| compound | symmetry | system | functional | remark | result |
|---|---|---|---|---|---|
| aqueous equilibrium [In(H2O)6]³⁺ + C6H5O7³⁻ ⇌ [In(C6H5O7)(H2O)3] + 3 H2O | - | ligand, in any protonation state: citrate | PBE0-D3(BJ)/SMD//B3LYP-D4 with no outer waters | the same calculation in ωB97M-V/SMD missed its lab check; the method's mean absolute error on like measurements is 8.8 log units | log10 K_assoc at T = 25 °C 31.3 |
| SiO2 on 4H-SiC(11-20) | - | Si atom (bonded to 4 C at 1.70 to 1.89 Å; bonded to the added C; 5.0 Å into the 4H-SiC from the interface) at interstitial C (charge -2; 6.5 Å into the 4H-SiC from the interface) in a stack | PBEsol ΔSCF on HSE06 geometries | atoms' shifts narrowly missed their lab check; one small model of the interface; the frozen core made Si's shifts 12% too large in test molecules | ΔBE (Si 2p, same atom, with defect minus without) -1.90 eV; initial-state Si 2p binding energy shift relative to the same atom in the defect-free structure -1.85 eV; final-state contribution to the Si 2p core-level shift relative to the same atom without the defect -0.05 eV |
| α-aluminum oxide | R-3c | Ru_i, μ_tot(q = +4) = 2 μB, μ_tot(q = +3) = 1 μB | r2SCAN | the same atoms are lower as another defect; it has rearranged away from the named sites; an unsure charge correction; such values missed their lab check | reorganisation energy λ for q = +4, starting at the q = +3 equilibrium geometry 0.95 eV; Huang–Rhys factor in charge state +4, starting from the geometry of charge state +3 12; energy of the effective phonon mode at charge +4, 1D configuration coordinate for the +4/+3 transition 65 meV; reorganisation energy λ for q = +3, starting at the q = +4 equilibrium geometry 1.01 eV; Huang–Rhys factor in charge state +3, starting from the geometry of charge state +4 13; energy of the effective phonon mode at charge +3, 1D configuration coordinate for the +4/+3 transition 68 meV |
| amorphous WO3 slab with a surface OH density of 4.1 per nm², modeling the native oxide on tungsten | - | MoCl5 adsorbed on a full inhibitor layer of (dimethylamino)trimethylsilane (bound by SiMe3(NMe2) + H* → SiC3H9* + C2H7N; 2.7 per nm²), less one molecule per cell,, 1.46 nm² supercell | r2SCAN+rVV10 | not checked against measurements; one patch of a glass that a learned potential made | molecular ΔE_ads (negative for binding) -0.89 eV |
| am-InGaZnO4 | - | Ga atom (bonded to 4 O; to 5 O without the defect; 3.55 Å from the defect) at an O vacancy holding one H (charge -1; as H on metal; the missing O was bonded to 2 Ga and 1 Zn; nearest metals Zn at 1.6 Å, Ga at 1.8 Å, Ga at 1.9 Å, Zn at 3.2 Å and In at 3.3 Å) | r2SCAN | not checked against measurements; a learned potential made the glass; it may ionize in a larger cell; metals trap two of the electrons, and in HSE06 such forms are almost never as stable as charge +1; without the cell's charged background, about 0.2 eV higher per unit of positive charge; with the core hole its sign may differ | initial-state contribution to the Ga 1s binding energy shift from the average over Ga atoms in the defect-free film 0.51 eV; Ga 1s binding energy shift without final-state effects, relative to the same atom in the absence of the defect 0.11 eV |
| MoSi2 thermal ALD with alternating MoBr4 and Si3H8 pulses, MoBr4 first, on Si-terminated tetragonal MoSi2(112) | - | doses: 10 Pa for 2 s then 100 Pa for 10 s, with 5 s purges | a mean-field microkinetic model on RPBE//rev-vdW-DF2 (worse than guessing on published processes) | this model missed its lab check; growth from the precursor alone may be false; some by-products' volatility is assumed; saturation is unsure, as dense layers rebuild the surface; no growth of MoSi2; that may be false, as this functional puts deposition too far uphill | net Mo GPC at 300 °C -0.018 atoms/nm²; net Si GPC at 300 °C -0.035 atoms/nm² |
| Sc5Si3 | P63/mcm | - | r2SCAN+rVV10//rev-vdW-DF2 | not checked against measurements; counts from a magnetic state of an element, which rev-vdW-DF2 finds nonmagnetic | free energy of formation at 200 °C from harmonic phonons -0.830 eV/atom; free energy of formation at 300 °C from harmonic phonons -0.829 eV/atom; free energy of formation at 400 °C from harmonic phonons -0.827 eV/atom |
| C | Fd-3m | Cr migration by the interstitial mechanism, path: the lowest for long-range travel, charge 0 | r2SCAN | a rival form or path lies close; this method missed its lab check | activation volume for migration (positive when the barrier increases with pressure) 0.8 Å^3; minimum ∂E_m/∂ε_biax over orientations, (001) plane, tensile strain positive -130 meV/%; strain derivative of the migration barrier for biaxial strain in the (001) plane (tensile positive), maximum over orientations 72 meV/%; smallest signed change in migration barrier per unit tensile strain over all orientations, uniaxial stress along [110] -132 meV/%; upper limit over orientations of the slope of hopping barrier versus tensile strain, uniaxial loading along [110] 148 meV/% |
| gaseous RhOCl(CO)2 | - | - | ωB97X-D3(BJ) | - | molecular dipole moment 1.44 D |
| CCHC adsorbed on Rh(111) | - | - | RPBE//rev-vdW-DF2 | the same calculation in rev-vdW-DF2 missed its lab check | formation energy referenced to gas-phase CH4 and H2 4.90 eV |
| α-cristobalite SiO2(101) with single silanols (one OH per surface Si) at 4.9 per nm² | - | reaction O-AlMe2* + N2O → O-AlMe(OMe)* + N2 (oxidant's insertion; following O-H* + AlMe3 → O-AlMe2* + CH4; the grafted Al is bonded to one O and one OH of the surface), 1.63 nm² surface cell | transition-state theory on RPBE//r2SCAN+rVV10 | not checked against measurements | log10(rate/s⁻¹) per free site from the gas at 1 Torr, 100 °C -21.6; log10(rate/s⁻¹) per free site from the gas at 1 Torr, 200 °C -16.3; log10(rate/s⁻¹) per free site from the gas at 1 Torr, 300 °C -12.8; log10(rate/s⁻¹) per free site from the gas at 1 Torr, 400 °C -10.4 |
| RuAl | Pm-3m | Ge on Ru's site, rich limits set by the pure elements or spontaneous vacancies, ignoring other compounds | RPBE on r2SCAN geometries | not checked against measurements | solution energy of Ge under Ru-rich conditions, relative to bulk Ge 0.94 eV; solution energy of Ge under Al-rich conditions, relative to bulk Ge -0.33 eV |
| uncovered Ru(0001) compared with a SiOCH surrogate, methylated amorphous SiO2 carrying 2.8 Si-bound CH3 and 1.4 OH per nm² | - | initial uptake of (2,4-dimethylpentadienyl)(ethylcyclopentadienyl)ruthenium after the inhibitor butanal (100 Pa; a layer with a one-molecule gap in each cell wherever it stays), precursor pressure of 10 Pa | transition-state theory on rev-vdW-DF2//r2SCAN+rVV10 (no better than guessing on published processes) | this method missed its lab check on sticking probabilities; first steps on ideal surfaces, not a film's selectivity; one patch of a glass that a learned potential made; the slab may have a lower form; this approach missed its lab check on selectivity; uptake on Ru(0001) may be too high; uptake on SiOCH may be too low | log10 uptake rate on Ru(0001) minus log10 uptake rate on SiOCH at 250 °C 6.8; log10 uptake rate on Ru(0001) minus log10 uptake rate on SiOCH at 350 °C 5.5 |
| amorphous indium gallium zinc oxide with an atomic ratio of In:Ga:Zn = 2:1:2 | - | O atom (bonded to 4 In at 2.15 to 2.24 Å), sample 3, generated by quenching, no defect introduced | r2SCAN | such values missed their lab check; a learned potential made the glass | electric quadrupole coupling constant C_Q of the O-17 nucleus 2.41 MHz; η_Q 0.88 |
| Si–O bond cleavage in Si(OH)3-OSn(OH)3 (tin silicate cluster model) by HF with H3O⁺ in aqueous solution | - | 3 more waters included explicitly, 1 mol dm⁻³ etchant with its components already associated, proceeds associatively | r2SCAN-D4/SMD//B3LYP-D4 | this method missed its lab check; includes the metal's uptake of water; the metal may hold too few waters; forms with a further bridge, which can be much lower, were left out | ΔG(separated reactants → product complex) at 25 °C -64.0 kJ/mol |
| disilicon dinitride oxide | Cmc21 | V_N, charge -1, atom: Si with 1 O at 1.68 Å, 2 N at 1.84 to 1.93 Å and 2 Si at 2.45 to 2.46 Å, 1.2 Å from the defect | r2SCAN | the vacancy's electrons may be shared out unevenly | ground-state partial charge on silicon from Bader analysis 2.40 e; Si Bader charge variation ΔQ with respect to the perfect lattice -0.73 e |